ordered Sn0.5Ge0.25Si0.25 (#160), indium atom occupying a germanium lattice site, doped with 25% indium; WC; density of states within about 0.4 eV of the Fermi level: 0.195 states/eV per atom
palladium telluride PdTe2 (#164), (10-10)-oriented surface, thickness t = 17.7 Å; DFT (LDA); density of states within about 0.2 eV of the Fermi level: 0.447 states/eV per atom
Sn2Si3CGe4 (Cm); PET-MAD-S 1.6 (machine-learned potential); volume: 21.1 Å³/atom
intermetallic ThCd2 (#191), (11-20)-oriented surface, thickness t = 12.6 Å; PET-MAD-S 1.6 (machine-learned potential); surface energy: 1.14 J/m2
zirconium vanadium nitride ZrVN2 (#166), (10-10)-oriented surface, thickness t = 3.6 Å; DFT-PBEsol; calculated band gap: 0.00 eV
intermetallic Pt2Al3 (#164), (10-10)-oriented surface, thickness t = 3.6 Å; DFT-PBEsol; density of states within about 0.2 eV of the Fermi level: 0.542 states/eV per atom
ordered Sc0.75Al0.25N (#12), (010)-oriented surface, thickness t = 7.7 Å; DFT-PBEsol; ionization potential: 3.49 eV
yttrium scandium tantalum oxide YScTa2O8 (#3); DFT-PBEsol; mean electronic relative permittivity: 4.910; long-wavelength refractive index (mean over directions): 2.216